Within HSE06 hybrid DFT, MnSe2 [P-3m1] is found to have a calculated energy band gap of 0.00 eV.